Simulation summary

When the Ca1 Ir2 Ti2 (100) surface in I4/mmm (4.2 Å film) is calculated with GGA-PBEsol, the average DOS within approximately ±0.2 eV of the Fermi level is 1.117 states/eV per atom.

We ran MS-PBEl on Ni3 Ru4 in C2/m and found that its average DOS within approximately ±0.2 eV of the Fermi level is 1.024 states/eV per atom.

When the In1 Pd2 Y2 (100) surface in P4/mbm (3.8 Å film) is calculated with optB86b-vdW, the average DOS within approximately ±0.2 eV of the Fermi level is 0.737 states/eV per atom.

We ran BEEF-vdW on Ba1 Ge3 Pt1 in I4mm and found that its average DOS within approximately ±0.2 eV of the Fermi level is 0.363 states/eV per atom.

We ran HSE on the Ag1 Au1 Ge2 La1 (100) surface in I4̄m2 (6.5 Å film) and found that its average DOS within approximately ±0.2 eV of the Fermi level is 0.358 states/eV per atom.

We ran DFT-LDA on Ga2Sn2Bi in I4/mmm and found that its average DOS within approximately ±0.2 eV of the Fermi level is 0.583 states/eV per atom.

We ran rVV10 on the (100) surface of LaSc2Rh9 in C2/m (12.6 Å film) and found that its average DOS within approximately ±0.2 eV of the Fermi level is 1.024 states/eV per atom.

We ran vdW-DF2 on As1 Mo2 S2 in P2₁/m and found that its average DOS within approximately ±0.2 eV of the Fermi level is 0.357 states/eV per atom.

We ran OFR2 on a 2D sheet of Mo1 Se4 Ta1 in Pmma (2 layers) and found that its average DOS within approximately ±0.2 eV of the Fermi level is 0.574 states/eV per atom.

We ran GGA-PBEsol on the Co1 Ru1 Si2 Ta2 (112̄0) surface in R3̄m (7.8 Å film) and found that its average DOS within approximately ±0.2 eV of the Fermi level is 0.778 states/eV per atom.

We ran HISS on the (010) surface of Zr2Ta2MoC5 in Imm2 (9.0 Å film) and found that its average DOS within approximately ±0.2 eV of the Fermi level is 0.228 states/eV per atom.

When the Co1 Pt1 W1 (110) surface in Imm2 (10.9 Å film) is calculated with r²SCAN+rVV10, the average DOS within approximately ±0.2 eV of the Fermi level is 0.859 states/eV per atom.

We ran r²SCAN on the Si4 Y3 Zn2 (010) surface in C2/m (8.1 Å film) and found that its average DOS within approximately ±0.2 eV of the Fermi level is 0.413 states/eV per atom.

When the (10-10) surface of Ca2Pd3Sb in P63/mmc (9.7 Å film) is calculated with r²SCAN (remark: doubtful), the average DOS within approximately ±0.2 eV of the Fermi level is 0.487 states/eV per atom.

When the Al1 Ru4 Ta2 Ti1 (112̄0) surface in R3̄m (4.3 Å film) is calculated with HSE, the average DOS within approximately ±0.2 eV of the Fermi level is 0.482 states/eV per atom.

When the Au1 In1 Sr1 (010) surface in Pnma (4.7 Å film) is calculated with DFT-LDA, the average DOS within approximately ±0.2 eV of the Fermi level is 0.603 states/eV per atom.